According to r2SCAN meta-GGA, tetragonal InMg2SrGe(0 0 1) in I4mm, no. 107 (terminated by half a plane of Sr over Ge) has a work function of 2.93 eV.